DFT results

Al4SeS3 (Cm, #8) by r2SCAN+D3(BJ) -> volumetric mass density 2.598 g/cc, avg. NN distance rNN 2.328 angstrom, cell parameter a 16.13 angstrom, b lattice parameter 3.616 angstrom, lattice parameter c 6.257 angstrom, β (conventional cell) 97.38 °
NbAgCu4 (F-43m, #216) by r²SCAN -> volumetric mass density 9.470 g/cc, avg. NN distance rNN 2.555 angstrom, cell parameter a 6.833 angstrom, average Ag-site bond length (16 nearest neighbors) 2.864 angstrom
TaNi2Ga (P4/mmm, #123) by r²SCAN -> volumetric mass density 11.82 g/cc, avg. NN distance rNN 2.521 angstrom, cell parameter a 2.799 angstrom, lattice parameter c 6.597 angstrom, average Ta-site bond length (12 nearest neighbors) 2.733 angstrom
Cs2Li2SnO4 (C2/m, #12) by r²SCAN -> volumetric mass density 5.658 g/cc, avg. NN distance rNN 2.198 angstrom, cell parameter a 12.43 angstrom, b lattice parameter 3.416 angstrom, lattice parameter c 6.745 angstrom, β (conventional cell) 108.6 °
In4AsP2Te (Cmmm, #65) by r²SCAN -> volumetric mass density 6.404 g/cc, avg. NN distance rNN 2.812 angstrom, cell parameter a 8.123 angstrom, b lattice parameter 11.47 angstrom, lattice parameter c 4.028 angstrom, average In-site bond length (6 nearest neighbors) 2.865 angstrom
In2GaAlSb2P2 (P1, #1) by r²SCAN -> volumetric mass density 4.853 g/cc, avg. NN distance rNN 2.501 angstrom, cell parameter a 6.028 angstrom, b lattice parameter 6.030 angstrom, lattice parameter c 7.267 angstrom, average distance between P and its 4 nearest neighbours 2.484 angstrom
Cd5MgS4Te2 (Pmm2, #25) by r²SCAN -> volumetric mass density 4.795 g/cc, avg. NN distance rNN 2.580 angstrom, cell parameter a 4.306 angstrom, b lattice parameter 12.95 angstrom, lattice parameter c 6.025 angstrom, average distance between Te and its 4 nearest neighbours 2.785 angstrom
CsZnSb (P-6m2, #187) by HSE06 -> volumetric mass density 4.792 g/cc, avg. NN distance rNN 3.111 angstrom, cell parameter a 4.591 angstrom, lattice parameter c 6.075 angstrom, average Cs-site bond length (12 nearest neighbors) 4.032 angstrom
LuAlO3 (Pmc21) by r²SCAN -> volumetric mass density 7.731 g/cc, avg. NN distance rNN 1.896 angstrom, cell parameter a 3.371 angstrom, b lattice parameter 5.736 angstrom, lattice parameter c 5.552 angstrom, average Lu-site bond length (8 nearest neighbors) 2.346 angstrom [experiment: LuAlO3 (perovskite, Pnma): density = 8.34 g/cm³ (single crystal)]
ZnBe4SSe4 (I-4m2, #119) by HSE06 -> volumetric mass density 4.243 g/cc, avg. NN distance rNN 2.227 angstrom, cell parameter a 3.663 angstrom, lattice parameter c 26.21 angstrom, average Zn-site bond length (4 nearest neighbors) 2.417 angstrom
AgZrSe2 (P-3m1, #164) by r²SCAN -> volumetric mass density 6.833 g/cc, avg. NN distance rNN 2.768 angstrom, cell parameter a 3.830 angstrom, lattice parameter c 6.830 angstrom, average Ag-site bond length (6 nearest neighbors) 2.847 angstrom
Y4TiAl5 (P4/mmm) by r²SCAN -> volumetric mass density 4.079 g/cc, avg. NN distance rNN 2.994 angstrom, cell parameter a 3.499 angstrom, lattice parameter c 17.90 angstrom, average Ti-site bond length (8 nearest neighbors) 2.815 angstrom
Sc2Fe2Al (Immm, #71) by PBEsol -> volumetric mass density 4.866 g/cc, avg. NN distance rNN 2.443 angstrom, cell parameter a 3.974 angstrom, b lattice parameter 5.112 angstrom, lattice parameter c 7.679 angstrom, average Fe-site bond length (10 nearest neighbors) 2.649 angstrom
WRu (R3, #146) by r²SCAN -> volumetric mass density 15.81 g/cc, avg. NN distance rNN 2.505 angstrom, cell parameter a 6.994 angstrom, lattice parameter c 8.480 angstrom, avg. 1NN shell distance (Ru site) 2.837 angstrom
Ba2AuAl7 (P-4m2, #115) by r²SCAN -> volumetric mass density 4.703 g/cc, avg. NN distance rNN 2.851 angstrom, cell parameter a 4.531 angstrom, lattice parameter c 11.36 angstrom, average Ba-site bond length (16 nearest neighbors) 3.560 angstrom
NbRu3Si4 (R3, #146) by r²SCAN -> volumetric mass density 7.726 g/cc, avg. NN distance rNN 2.400 angstrom, cell parameter a 6.727 angstrom, lattice parameter c 8.364 angstrom, average Ru-site bond length (13 nearest neighbors) 2.733 angstrom
Sc3AuZn3Si2 (P-62m, #189) by r²SCAN -> volumetric mass density 6.362 g/cc, avg. NN distance rNN 2.616 angstrom, cell parameter a 6.535 angstrom, lattice parameter c 4.122 angstrom, average Au-site bond length (9 nearest neighbors) 2.690 angstrom
Mg2ZnSTe2 (Imm2, #44) by r²SCAN -> volumetric mass density 3.935 g/cc, avg. NN distance rNN 2.589 angstrom, cell parameter a 4.280 angstrom, b lattice parameter 4.336 angstrom, lattice parameter c 18.24 angstrom, average Zn-site bond length (4 nearest neighbors) 2.543 angstrom
NaBaOH (P4/nmm, #129) by r²SCAN -> volumetric mass density 4.286 g/cc, avg. NN distance rNN 2.276 angstrom, cell parameter a 4.042 angstrom, lattice parameter c 8.408 angstrom, average Na-site bond length (5 nearest neighbors) 2.195 angstrom
Be3SO2 (Cmc21, #36) by HSE06 -> volumetric mass density 2.821 g/cc, avg. NN distance rNN 1.746 angstrom, cell parameter a 8.947 angstrom, b lattice parameter 5.046 angstrom, lattice parameter c 4.750 angstrom, average distance between O and its 4 nearest neighbours 1.691 angstrom
Zr2AgGa (P4/mmm, #123) by r²SCAN -> volumetric mass density 7.819 g/cc, avg. NN distance rNN 2.945 angstrom, cell parameter a 3.067 angstrom, lattice parameter c 8.130 angstrom, average Ga-site bond length (12 nearest neighbors) 2.967 angstrom
CoCu7 (Fm-3m) by PBEsol (remark: not the ground state) -> volumetric mass density 9.354 g/cc, avg. NN distance rNN 2.510 angstrom, cell parameter a 7.099 angstrom, average Cu-site bond length (12 nearest neighbors) 2.510 angstrom
SrTaNO2 (I4cm, #108) by r²SCAN -> volumetric mass density 7.930 g/cc, avg. NN distance rNN 2.068 angstrom, cell parameter a 5.582 angstrom, lattice parameter c 8.456 angstrom, average Ta-site bond length (5 nearest neighbors) 1.991 angstrom
Au3VTe4 (P-43m, #215) by HSE06 -> volumetric mass density 7.643 g/cc, avg. NN distance rNN 2.638 angstrom, cell parameter a 6.302 angstrom, average Au-site bond length (4 nearest neighbors) 2.691 angstrom